DFT results

* high-temperature monoclinic CrI3: r²SCAN+U+rVV10 electrons per atom (filled shells, Cr 3d) 4.7, band centre from the valence band top (filled shells, Cr 3d) -2.51 eV, electrons per atom (filled shells, I 5p) 5.2, band centre from the valence band top (filled shells, I 5p) -2.12 eV
* La6Bi5Te in C2/m: r²SCAN+rVV10 electrons per atom (filled shells, La 5d) 2.0, electrons per atom (filled shells, La 4f) 0.2, band centre from the Fermi level (filled shells, La 4f) -1.74 eV, electrons per atom (filled shells, Bi 6s) 1.6, band centre from the Fermi level (filled shells, Bi 6s) -10.69 eV, electrons per atom (filled shells, Bi 6p) 3.7